DFT results

a-HfO2 with an areal fluorine density of 6.7×10¹⁴ cm⁻², reaction Hf(CH3)2* + F* + Al(CH3)3(g) → Hf(CH3)3* + AlF(CH3)2(g) at a top Hf atom (originally bonded to 5 F and 1 O), 1.19 nm² supercell by HSE06-D3(BJ)//r2SCAN+rVV10 (remark: not checked against measurements; a state may be metastable; one patch of a glass that a learned potential made; the surface is metastable, as it has a lower form) → ΔE of ligand uptake 0.54 eV
a-Al2O3 with an areal fluorine density of 7.2×10¹⁴ cm⁻², reaction Al(CH3)* + F* + CH4(g) → Al(CH3)2* + HF(g) at a top Al atom (originally bonded to 2 O and 2 F), 1.11 nm² supercell by HSE06-D3(BJ)//r2SCAN+rVV10 (remark: not checked against measurements; a state may be metastable; one patch of a glass that a learned potential made; the surface is metastable, as it has a lower form) → ΔE of ligand uptake 2.28 eV